Simulation summary

Within PBEsol on r²SCAN geometries, palladium on a hafnium site at an I2-type (0001) stacking fault in Hf in #194 (remark: not checked against measurements) is found to have a segregation energy at the site closest to the fault plane (negative = bound) of -0.138 eV and a minimum segregation energy among sites near the fault, negative if attractive of -0.203 eV.

Ru solute atom at an Sc lattice site, coherent TB on (111), in ScAl3 in #221 (twin and matrix are mirror images) was studied in r²SCAN (VASP) (remark: not checked against measurements; the reference site may not be converged; a lower structure may be missing), where its segregation energy at the site closest to the fault plane (negative = bound) equals -0.068 eV, its minimum segregation energy among sites near the fault, negative if attractive equals -0.246 eV and its change in the fault energy per 1% of sites (of the Sc sites, estimated for a dilute random solution) equals -2.4 mJ/m².

Within RPBE on r²SCAN geometries, arsenic on an osmium site at an I2-type (0001) stacking fault in Os in #194 (remark: not checked against measurements; the reference site may not be converged) is found to have a segregation energy at the site closest to the fault plane (negative = bound) of -0.732 eV.

Within r²SCAN (VASP), O_P at the (111) intrinsic stacking fault in AlP in #216 (q = +1) (remark: not checked against measurements; uncertain by about 0.005 eV from the potential step across the fault) is found to have a dopant segregation energy at the site closest to the fault plane, taken from the side of the polar fault with the lower dopant energy, negative values meaning segregation is favored of 0.008 eV and a dopant segregation energy at the most favorable site near the fault, taken from the side of the polar fault with the lower dopant energy, negative values meaning segregation is favored of -0.033 eV.